{"formula": "Ca2AsH", "sg": "P-3m1, trigonal", "xc": "PET-MAD-S 1.6 (machine-learned potential)", "lowest optical phonon at the zone centre (negative if imaginary) [cm⁻¹]": -419.2}
{"formula": "CaAl3", "sg": "Fm-3m, cubic", "xc": "PBEsol", "lowest optical phonon at the zone centre (negative if imaginary) [cm⁻¹]": 184.2}
{"formula": "HgZn2SeTe2", "sg": "Imm2, orthorhombic", "case": "+0.5% uniaxial strain along [010]", "xc": "PET-MAD-S 1.6+D3(BJ) (machine-learned potential)", "lowest optical phonon at the zone centre (negative if imaginary) [cm⁻¹]": 29.82}
{"formula": "In2Al2N3Sb", "sg": "Pm, monoclinic", "xc": "PBEsol", "lowest optical phonon at the zone centre (negative if imaginary) [cm⁻¹]": 66.44}
{"formula": "VAu3", "sg": "Pm-3m, cubic", "xc": "PBEsol", "lowest optical phonon at the zone centre (negative if imaginary) [cm⁻¹]": 81.42}
{"formula": "CsPbCO3F", "sg": "P-6m2, hexagonal", "xc": "r2SCAN", "lowest optical phonon at the zone centre (negative if imaginary) [cm⁻¹]": -70.35}
{"formula": "MgCdSSe", "sg": "R3m, rhombohedral", "xc": "PBEsol", "lowest optical phonon at the zone centre (negative if imaginary) [cm⁻¹]": 53.88, "mean lattice thermal conductivity at 300 K [W/(m K)]": 8.439, "lattice thermal conductivity across the c axis at 300 K [W/(m K)]": 9.360, "lattice thermal conductivity along the c axis at 300 K [W/(m K)]": 6.598, "mean lattice thermal conductivity at 300 K with a single isotope of each element [W/(m K)]": 8.685}
{"formula": "copper selenophosphate", "sg": "I-42m, tetragonal", "xc": "PBEsol", "lowest optical phonon at the zone centre (negative if imaginary) [cm⁻¹]": 51.39}
{"formula": "HgZn2SSe2", "sg": "P3m1, trigonal", "xc": "r2SCAN", "lowest optical phonon at the zone centre (negative if imaginary) [cm⁻¹]": 25.54}
{"formula": "Sc2GaP", "sg": "Cmcm", "case": "+0.5% biaxial strain in the (001) plane", "xc": "PBEsol", "lowest optical phonon at the zone centre (negative if imaginary) [cm⁻¹]": 78.56}
{"formula": "AgCuGa2O4", "sg": "P-6m2, hexagonal", "case": "at 4.5 GPa", "xc": "HSE06", "lowest optical phonon at the zone centre (negative if imaginary) [cm⁻¹]": 38.81}
{"formula": "SrCaAu2Zn", "sg": "Imm2, orthorhombic", "case": "-1% uniaxial strain along [001]", "xc": "r2SCAN", "lowest optical phonon at the zone centre (negative if imaginary) [cm⁻¹]": 52.58}
{"formula": "Zr4C2AsSe", "sg": "P-6m2, hexagonal", "xc": "PET-MAD-S 1.6 (machine-learned potential)", "lowest optical phonon at the zone centre (negative if imaginary) [cm⁻¹]": 93.36}
{"formula": "Ga2AlN2As", "sg": "P3m1, trigonal", "case": "on the lattice of Ga2AlN2P", "xc": "r2SCAN", "lowest optical phonon at the zone centre (negative if imaginary) [cm⁻¹]": 71.25}
{"formula": "RbGeSbBr6", "sg": "P312, trigonal", "case": "+2% uniaxial strain along [0001], other dimensions held", "xc": "PBEsol", "lowest optical phonon at the zone centre (negative if imaginary) [cm⁻¹]": 13.45, "mean electronic relative permittivity": 4.000, "long-wavelength refractive index (mean over directions)": 2.000}
{"formula": "Hf2ZrRh", "sg": "P4/mmm, tetragonal", "case": "+1.6% uniaxial strain along [110], other dimensions held", "xc": "PET-MAD-S 1.6 (machine-learned potential)", "lowest optical phonon at the zone centre (negative if imaginary) [cm⁻¹]": 79.88}